Crystal, Symmetry, Case, Functional, Density of states within about 0.2 eV of the Fermi energy [states/eV per atom]
Mg3Rh2Zn4, C2/m, "(001) surface, 7.7 Å film", v2-sregTM, 0.410